the coincidence interface of C54 TiSi2(001) with Ta-terminated WC-type TaN(0001) (matched at 7:19 surface cells, rotated by 4.2°, TaN strained by -1.2% and -1.8%, with a the shortest axis and c the longest) was studied in r2SCAN (remark: an idealized interface), where its minimum Si-N separation across the interface equals 3.70 Å, its minimum Si-Ta separation across the interface equals 2.55 Å, its minimum Ti-N separation across the interface equals 3.95 Å and its minimum Ti-Ta separation across the interface equals 2.62 Å.